Simulation summary

PBEsol predicts that alpha-MgH2 (space group P42/mnm) (temperature: 300) has a PBEsol phonon thermal conductivity in the c direction at 300 K from the Boltzmann transport equation of 35.56 W m⁻¹ K⁻¹.